Within DFT-PBEsol, the band of the Si-O stretch of OH bonded to Si (mixed with the bend of OH bonded to Si; the highest in wavenumber of 3 such; one mode per cell) at the reacting site after the step O-H* + HfCl4 → O-HfCl3* + HCl on amorphous SiO2 with 4.1 OH per nm² (1.5 nm² cell) (remark: one small patch, and a learned potential made the glass; the product may have lower forms) is found to have an average length of the bonds undergoing the stretching vibration of 1.599 Å.